compound & case & functional & remark & result \\
\hline
Al(C$_2$H$_5$)$_2$F* → Al(C$_2$H$_5$)$_2$* + F* on Al/Ni-terminated NiAl(110) & - & harmonic transition-state theory on rev-vdW-DF2 & this method missed its lab check on barriers & log10(k$_f$/s⁻¹) at 200 °C 7.9; log10(k$_f$/s⁻¹) at 300 °C 8.8; log10(k$_f$/s⁻¹) at 400 °C 9.5; common logarithm of the rate constant of the back reaction in s⁻¹ per site, at 300 °C and unit coverages 12.7; base-10 logarithm of the reactive sticking coefficient at 300 °C 0.0 \\
CH$_3$CH$_2$CH* → CH$_3$CH$_2$C* + H* on the Mo/N-terminated β-Mo$_2$N(001) surface & - & harmonic transition-state theory on rev-vdW-DF2 & this method missed its lab check on barriers & log10(k$_f$/s⁻¹) at 200 °C 13.0; log10(k$_f$/s⁻¹) at 300 °C 13.1; log10(k$_f$/s⁻¹) at 400 °C 13.1; common logarithm of the rate constant of the back reaction in s⁻¹ per site, at 300 °C and unit coverages 6.9 \\
the reaction Ru(PF2)2* → Ru(PF2)* + PF2* on Ru(0001) & - & harmonic transition-state theory on rev-vdW-DF2 & this method missed its lab check on barriers; the saddle has no imaginary mode on a rigid slab & log10(k$_f$/s⁻¹) at 200 °C 9.2; log10(k$_f$/s⁻¹) at 300 °C 9.8; log10(k$_f$/s⁻¹) at 400 °C 10.2; common logarithm of the rate constant of the back reaction in s⁻¹ per site, at 300 °C and unit coverages 11.1 \\
bond scission of adsorbed CH$_3$C(CH$_2$)NH$_2$ that gives CH$_3$C(CH)NH$_2$* and H* on rhodium (111) & - & harmonic transition-state theory on rev-vdW-DF2 & this method missed its lab check on barriers & log10(k$_f$/s⁻¹) at 200 °C 10.4; log10(k$_f$/s⁻¹) at 300 °C 10.8; log10(k$_f$/s⁻¹) at 400 °C 11.1; common logarithm of the rate constant of the back reaction in s⁻¹ per site, at 300 °C and unit coverages 7.7; base-10 logarithm of the reactive sticking coefficient at 300 °C 0.0 \\
surface decomposition of SiCl$_4$* to SiCl$_3$* + Cl* on the Si termination of tetragonal-phase MoSi$_2$(112) & - & harmonic transition-state theory on rev-vdW-DF2 & this method missed its lab check on barriers & log10(k$_f$/s⁻¹) at 200 °C 4.0; log10(k$_f$/s⁻¹) at 300 °C 5.5; log10(k$_f$/s⁻¹) at 400 °C 6.5; common logarithm of the rate constant of the back reaction in s⁻¹ per site, at 300 °C and unit coverages -7.3; base-10 logarithm of the reactive sticking coefficient at 300 °C -7.0 \\
reaction Cu(cod)* + O* → Cu* + cyclo[CH(O)CH2CH2CHCHCH2CH2CH]* on Cu(111) & cod: 1,5-cyclooctadiene & harmonic transition-state theory on r2SCAN+rVV10//rev-vdW-DF2 & the same calculation in rev-vdW-DF2 missed its lab check on barriers; the saddle is only one stage's, and another may be higher; the barrier may be too low, as DFT didn't follow the whole path; DFT didn't follow the whole path & log10 k$_{fwd}$ (s⁻¹ per site, unit coverages) at 200 °C -2.2; log10 k$_{fwd}$ (s⁻¹ per site, unit coverages) at 300 °C 0.2; log10 k$_{fwd}$ (s⁻¹ per site, unit coverages) at 400 °C 1.9; common logarithm of the rate constant of the back reaction in s⁻¹ per site, at 300 °C and unit coverages 9.9 \\
the reaction Mo(CH2CHCHCH2)* + O* → Mo(CH2CHCCH2)* + OH* on Mo(110) & - & harmonic transition-state theory on optB88-vdW//rev-vdW-DF2 & the same calculation in rev-vdW-DF2 missed its lab check on barriers & log10 k$_{fwd}$ (s⁻¹ per site, unit coverages) at 200 °C -4.7; log10 k$_{fwd}$ (s⁻¹ per site, unit coverages) at 300 °C -1.5; log10 k$_{fwd}$ (s⁻¹ per site, unit coverages) at 400 °C 0.8 \\
reaction CH$_3$CH(CH$_3$)NCHCNC(CH$_2$)CH$_3$(a) → CH$_3$CH(CH$_2$)NCHCNC(CH$_2$)CH$_3$(a) + H(a) on δ-Ni$_2$Si(100), Ni termination, b < a < c axis convention & - & harmonic transition-state theory on RPBE//rev-vdW-DF2 & - & log10(k$_f$/s⁻¹) at 200 °C -2.1; log10(k$_f$/s⁻¹) at 300 °C 0.3; log10(k$_f$/s⁻¹) at 400 °C 2.0; common logarithm of the rate constant of the back reaction in s⁻¹ per site, at 300 °C and unit coverages 9.3 \\